Task: estimate the r2SCAN result for Ti3MoCu2 (P-3m1).
Answer: resistivity times mean free path, ρλ (along c) 9.938 10⁻¹⁶ Ω m²

Q: What does PBEsol give for SrCuPtSn2 (I-4m2) (using the SrCuPtGe2 cell parameters)?
A: The resistivity times mean free path, ρλ (along c) is 10.89 10⁻¹⁶ Ω m².

Q: What does r2SCAN give for BaAgCuAs2 (I-4m2)?
A: The resistivity times mean free path, ρλ (along c) is 29.05 10⁻¹⁶ Ω m².

Q: What does r2SCAN give for LaCuAl3 (I4mm) (on the lattice of LaAuAl3)?
A: The resistivity times mean free path, ρλ (along c) is 25.40 10⁻¹⁶ Ω m².

Q: What does r2SCAN give for ScZrTe (P4/nmm)?
A: The resistivity times mean free path, ρλ (along c) is 26.06 10⁻¹⁶ Ω m².

Q: What does r2SCAN give for MgNiP (P4/nmm)?
A: The resistivity times mean free path, ρλ (along c) is 17.62 10⁻¹⁶ Ω m².

Task: estimate the PBEsol result for La2InSi (P4/mmm) (on the lattice of La2InGa).
Answer: resistivity times mean free path, ρλ (along c) 20.48 10⁻¹⁶ Ω m²

Task: estimate the PBEsol result for BaNiZn (P63/mmc).
Answer: resistivity times mean free path, ρλ (along c) 18.89 10⁻¹⁶ Ω m²

Q: What does r2SCAN give for Zr2NbC2N (I4/mmm)?
A: The resistivity times mean free path, ρλ (along c) is 9.120 10⁻¹⁶ Ω m².

Task: estimate the r2SCAN result for LaNi2Si (R-3m).
Answer: resistivity times mean free path, ρλ (along c) 26.48 10⁻¹⁶ Ω m²

Q: What does PBEsol give for AlB2-type magnesium diboride (P6/mmm)?
A: The resistivity times mean free path, ρλ (along c) is 10.58 10⁻¹⁶ Ω m².

Q: What does r2SCAN give for BaCaZn2Ga2 (P-3m1)?
A: The resistivity times mean free path, ρλ (along c) is 26.36 10⁻¹⁶ Ω m².

Q: What does PBEsol give for ScTaGa (P4/nmm)?
A: The resistivity times mean free path, ρλ (along c) is 88.44 10⁻¹⁶ Ω m² and the Poisson's ratio (Hill average) is 0.371.

Q: What does PBEsol give for PtAl4 (R-3m)?
A: The resistivity times mean free path, ρλ (along c) is 7.570 10⁻¹⁶ Ω m².

Q: What does r2SCAN give for TaCu5 (P-62m)?
A: The resistivity times mean free path, ρλ (along c) is 20.28 10⁻¹⁶ Ω m².

Task: estimate the r2SCAN result for SrMgAg (P4/nmm).
Answer: resistivity times mean free path, ρλ (along c) 25.85 10⁻¹⁶ Ω m²